Calculated properties

According to r2SCAN on r2SCAN+rVV10 geometries, a C atom (in a molecule with no bond to the surface; bonded to 3 H and C; one of 6 alike) of intact adsorbed W(NtBu)2(NMe2)2 on (0001) surface of β-Si3N4 with NH2 and NH coverages of 6.0 and 6.0 nm⁻² (coverage 0.67 per nm²) has a ground-state partial charge on C from Bader analysis of 0.01 e, a Bader charge on C in the core-hole state, including the charge of the hole of -1.08 e, an increase in the adsorbate's Bader electron population with the core hole (an overestimate of the charge transfer) of 0.04 and a spread of initial-state C 1s binding-energy shifts over like sites (maximum minus minimum) of 0.30 eV.
At the r2SCAN on r2SCAN+rVV10 geometries level, a C atom (bonded to 3 H and Si) of intact adsorbed SiMeCl3 on bare TiN(100) (coverage 0.86 per nm²) (remark: at best metastable, as a reacted form is lower) shows a ground-state partial charge on C from Bader analysis of -0.81 e, a Bader charge on C in the core-hole state, including the charge of the hole of -1.44 e and an increase in the adsorbate's Bader electron population with the core hole (an overestimate of the charge transfer) of 0.49.
At the r²SCAN level, the (H_i–Ga_Si) defect complex in 4H-silicon carbide (4H polytype, charge 0, on the Si site with 4 C at 1.89 to 1.90 Å, atom: C with 3 Si at 1.85 to 1.86 Å and 1 Ga at 1.92 Å, 1.9 Å from the defect) shows a ground-state q_Bader(C) of -2.52 e and a change in C Bader charge relative to the perfect crystal of 0.25 e.
According to r2SCAN on r2SCAN+rVV10 geometries, a C atom (bonded to 3 H and N; one of 4 alike) of intact adsorbed Zr(NEtMe)4 on dehydrated a-SiO2 surface carrying free OH groups (1.4 per nm²) alongside strained, exposed Si atoms (coverage 0.69 per nm²) (remark: one small patch, and a learned potential made the glass; the surface is metastable, as it has a lower form; at best metastable, as a reacted form is lower) has a ground-state partial charge on C from Bader analysis of 0.52 e, a Bader charge on C in the core-hole state, including the charge of the hole of -0.76 e, an increase in the adsorbate's Bader electron population with the core hole (an overestimate of the charge transfer) of 0.08 and a spread of initial-state C 1s binding-energy shifts over like sites (maximum minus minimum) of 0.64 eV.